An H atom (neighbours In at 1.68 Å (which has 3 O); nearest O at 2.36 and 2.58 Å) at an O vacancy holding one H (charge 0; as H on metal; the missing O was bonded to 2 In and 1 Zn; nearest metals In at 1.9 Å, In at 2.3 Å, Zn at 2.4 Å, In at 3.2 Å and Zn at 3.3 Å) in low-density amorphous InGaZnO4 (5.53 g/cm³) was studied in LAK on r²SCAN geometries (remark: a learned potential made the glass; this form is never the stable one in HSE06), where its site-projected s spin magnetisation (PAW sphere) equals 0.021 electrons.